DFT results

r2SCAN with spin–orbit coupling predicts that AgHfKS₃ (P2₁/m) has a valence-band spin splitting of 0.00 meV, a valence-band spin-splitting coefficient α of 0.00 eV Å, a magnitude of the conduction-band spin splitting of 0.00 meV and a conduction-band spin-splitting coefficient α of 0.00 eV Å. r2SCAN with spin–orbit coupling gives AgH₆K₂Rh (P-3m1) a valence-band spin splitting of 0.00 meV, a valence-band spin-splitting coefficient α of 0.00 eV Å, a magnitude of the conduction-band spin splitting of 0.00 meV and a conduction-band spin-splitting coefficient α of 0.00 eV Å. r2SCAN with spin–orbit coupling gives Mg₂Pd₃Sb₃Ta (Cc) a valence-band spin splitting of 30 meV, a valence-band spin-splitting coefficient α of 0.45 eV Å and a magnitude of the conduction-band spin splitting of 25 meV. r2SCAN with spin–orbit coupling gives SeO2 (P41212) a valence-band spin splitting of 0.00 meV and a magnitude of the conduction-band spin splitting of 78 meV. r2SCAN with spin–orbit coupling gives C₅H₄N₂O₅Pb (P2₁/c) a valence-band spin splitting of 0.00 meV, a valence-band spin-splitting coefficient α of 0.00 eV Å, a magnitude of the conduction-band spin splitting of 0.00 meV and a conduction-band spin-splitting coefficient α of 0.00 eV Å. r2SCAN with spin–orbit coupling gives AgCl₅Li₄ (P3m1) a valence-band spin splitting of 5 meV, a valence-band spin-splitting coefficient α of 0.10 eV Å and a magnitude of the conduction-band spin splitting of 0.00 meV. r2SCAN with spin–orbit coupling gives C₄₀H₃₄N₄ (P-1) a valence-band spin splitting of 0.00 meV, a valence-band spin-splitting coefficient α of 0.00 eV Å, a magnitude of the conduction-band spin splitting of 0.00 meV and a conduction-band spin-splitting coefficient α of 0.00 eV Å. r2SCAN with spin–orbit coupling gives P₂PdRb₄Se₈ (P-1) a valence-band spin splitting of 0.00 meV, a valence-band spin-splitting coefficient α of 0.00 eV Å, a magnitude of the conduction-band spin splitting of 0.00 meV and a conduction-band spin-splitting coefficient α of 0.00 eV Å.